MACE-MPA-0 (machine-learned potential) run on Pt2MnZr (space group P4/mmm), neutral carbon interstitial defect (C(i)), 32-atom simulation cell, with respect to the elemental phases finished: defect formation energy = 1.23 eV
DFT-PBEsol run on Nb2TaC2(11-20) (space group R-3m), 7.8 Å thick finished: density of electronic states g(E) within roughly 0.2 eV on either side of the Fermi level = 0.637 states/eV per atom
HSEsol run on Ga4SiGeTe2 (space group I-4) (remark: doubtful: it includes the strain energy of another functional's geometry) finished: mixing enthalpy with respect to I-42d Ga2GeTe and I-42d Ga2SiTe = 0.400 meV per atom
HSEsol run on L12 AgPt3(311) (space group Pm-3m), 7.1 Å thick finished: workfunction = 5.35 eV
GAM run on Cu2V3(001) (space group I4/mmm), 13.7 Å thick finished: density of electronic states g(E) within roughly 0.2 eV on either side of the Fermi level = 0.975 states/eV per atom
DFT (LDA) run on UBi2 (space group P4/nmm), Mg substituting for Bi (5-fold site), 25% Mg (remark: not the ground state) finished: density of electronic states g(E) within roughly 0.4 eV on either side of the Fermi level = 2.676 states/eV per atom, spin polarization near the Fermi level = 78.53 %, total spin moment ms of the cell = 5.758 μ_B, maximum site-projected spin moment = 2.459 μ_B
N12-SX run on Zn4CdSe3Te2(010) (space group Imm2), 8.4 Å thick finished: E_vac − E_CBM = 3.23 eV
DFT-PBEsol run on TiSe2O6 (space group P21/c) finished: photon energy at which the absorption coefficient reaches 10 μm⁻¹ = 2.911 eV, 589 nm reflectivity = 18.39 %, real refractive index (589 nm) = 2.502, imaginary part of the refractive index at 589 nm = 0.000, real refractive index (193 nm) = 1.845, imaginary part of the refractive index at 193 nm = 1.232
HISS run on CuKH2(110) (space group C2/m), 8.3 Å thick finished: calculated band-gap energy = 3.10 eV
PET-OMat-S (machine-learned potential) run on Ru2FeCr12 (space group I4/m) finished: formation energy = 0.07 eV atom⁻¹
HSE12 run on Zr2PtSi2 (space group Immm) finished: calculated band-gap energy = 0.00 eV
DFT (LDA) run on Co, film, in (0001) orientation,, around 10 angstroms thick, outermost cobalt swapped out for rhodium finished: net magnetization = 1.07 μB per atom
r2SCAN+rVV10 run on Sn2PbCs2Te4(010) (space group C2/m), 8.8 Å thick finished: E_vac − E_CBM = 3.51 eV
vdW-DF2 run on ZnCd2S2Te(11-20) (space group P3m1), 8.3 Å thick finished: VBM depth below vacuum = 5.72 eV
DFT-PBEsol run on AlTiBrCl5 (space group P1) finished: net magnetization = 0.12 μB per atom
DFT (LDA) run on AlSiO3 (space group P-31m) finished: mean atomic volume = 10.7 Å3/atom
DFT-HSE06 run on La4GeBiTe2 (space group P2/m), Sb substituting for Bi, 1 in 4 finished: ΔE_sub = -0.54 eV
DFT-r2SCAN run on Cu5ZrSc4 (space group P4/mmm) finished: density of electronic states g(E) within roughly 0.2 eV on either side of the Fermi level = 0.789 states/eV per atom
DFT-PBEsol run on AuMgBa2, film, in (110) orientation,, approximately 8 Å thick, indexed in the ordered unit cell, with Cu on the outermost Au sites finished: ⟨dNN⟩ = 3.349 angstrom, thickness between the outermost atoms = 5.734 angstrom, distance from a substituted site to the nearest host atom in the film = 3.124 angstrom
DFT-PBEsol run on CrCsP2S7 (space group C2) finished: maximum site-projected spin moment = 2.653 μ_B
DFT-HSE06 run on Zr2MnRh (space group P4/mmm), (110) surface, 11.3 Å film (remark: doubtful: the run may have ended in a false, metastable or unconverged electronic or spin state) finished: net magnetization = 0.28 μB per atom
DFT-PBEsol run on Au2YMg(10-10) (space group P63/mmc), 8.0 Å thick finished: workfunction = 3.88 eV
PET-OMat-S (machine-learned potential) run on Ag2SiS3 (space group Cmc21) (remark: without LO-TO splitting) finished: highest Γ-point phonon frequency = 545 1/cm
DFT (LDA) run on LiBH4 phase III, germanium replacing boron (GeB), substituted fraction x = 1/8 finished: total spin moment ms of the cell = 0.998 μ_B, maximum site-projected spin moment = 0.255 μ_B
DFT-r2SCAN run on AuCsSe3(001) (space group C2/c), 10.6 Å thick finished: VBM depth below vacuum = 5.18 eV
PET-OMAD-S (machine-learned potential) run on Nb3Si2(100) (space group P4/mbm), 13.4 Å thick finished: specific surface energy = 2.57 J/m²
DFT (LDA) run on TiZnN2(010) (space group Pna21), 9.7 Å thick (remark: doubtful: it includes the strain energy of another functional's geometry) finished: specific surface energy = 1.90 J/m²
BEEF-vdW run on antiperovskite Cu3PdN, platinum replacing palladium (PtPd), substituted fraction x = 1/8 finished: ΔE_sub = 0.40 eV
DFT-r2SCAN run on Al3In4P4As3 (space group Cm), silicon replacing arsenic (SiAs) (site 2 of 3), substituted fraction x = 1/9 finished: length of lattice vector a = 7.089 angstrom, lattice parameter b = 4.092 angstrom, c-axis length = 23.71 angstrom, mean dopant–neighbour distance over the 4 closest atoms = 2.514 angstrom, lattice volume change on a per-atom basis = -0.123 %
PET-OMat-S (machine-learned potential) run on ZnIrNb (space group P-62m), lithium replacing zinc (LiZn), substituted fraction x = 1/9 finished: ΔE_sub = 0.52 eV
r2SCAN+rVV10 run on Ga3Fe (space group P42/mnm), lead replacing gallium (PbGa) (2-fold site), 8.33% Pb doping finished: total spin moment ms of the cell = 1 μ_B, maximum site-projected spin moment = 0.772 μ_B
MACE-MPA-0 (machine-learned potential) run on InYSe2 (space group R3m) (remark: without LO-TO splitting) finished: highest Γ-point phonon frequency = 196 1/cm